formula; case; theory; remark; result
one Mg atom on free-standing monolayer h-BN with a single B vacancy whose 3 rim atoms are replaced by O; TS for passing through the sheet; r2SCAN+rVV10; -; "vertical distance from the sheet midplane 1.01 Å; atoms-in-molecules (AIM) charge on Mg 1.62 e; Mg magnetic moment (Hirshfeld) 0.15 μB; total magnetic moment 0 μB; nearest-neighbor Mg–O distance 1.84 Å; E_def of the sheet 5.71 eV"
isolated W atom on substrate-free 1H-MoSe₂ single layer with two side-by-side through-thickness Se divacancies; at the lowest-energy site; r2SCAN+rVV10; a lower state that displaces an atom of the sheet isn't counted; "vertical distance from the sheet midplane 0.12 Å; atoms-in-molecules (AIM) charge on W 0.82 e; W magnetic moment (Hirshfeld) 0.00 μB; total magnetic moment 0 μB; nearest-neighbor W–Mo distance 2.45 Å; nearest-neighbor W–Se distance 2.52 Å"
Bi adatom on a free-standing 1H-WSe₂ monolayer with a V_Se2 column vacancy (top and bottom Se of the same column missing); TS for passing through the sheet; r2SCAN+rVV10; -; "vertical distance from the sheet midplane 1.64 Å; atoms-in-molecules (AIM) charge on Bi -0.07 e; Bi magnetic moment (Hirshfeld) 0.07 μB; total magnetic moment 1 μB; nearest-neighbor Bi–W distance 2.74 Å; E_def of the sheet 5.08 eV"
one He atom on free-standing graphene with a divacancy; in the van der Waals well; r2SCAN+rVV10; -; "distance d from the membrane midplane 2.85 Å; distance to the centre of the defect measured parallel to the sheet 0.07 Å; partial charge on He (Bader) -0.01 e; distance d(He–C) from the guest He to the sheet's closest C 3.32 Å; greatest distance by which a membrane atom is displaced 0.00 Å; total spin magnetic moment 0.00 μB"
one Sb atom on free-standing graphene with a six-atom hole (one ring) whose 6 rim atoms are replaced by O; at the transition state for passing through; r2SCAN+rVV10; -; "vertical distance from the sheet midplane 2.41 Å; atoms-in-molecules (AIM) charge on Sb 0.48 e; Sb magnetic moment (Hirshfeld) 1.52 μB; total magnetic moment 1 μB; nearest-neighbor Sb–C distance 2.14 Å; E_def of the sheet 3.06 eV"
single Rh atom on freestanding pristine monolayer 1T-TiS₂; relaxed adsorption geometry; r2SCAN+rVV10; this method missed its lab check; vertical distance from the sheet midplane 1.98 Å
free-standing h-BN monolayer with one six-membered ring removed, plus one Li adatom; relaxed adsorption geometry; r2SCAN+rVV10; this method missed its lab check; vertical distance from the sheet midplane 0.01 Å
single Ru adatom on free-standing pristine monolayer h-BN under 6% biaxial tensile strain; relaxed adsorption geometry; r2SCAN+rVV10; this method missed its lab check; vertical distance from the sheet midplane 1.69 Å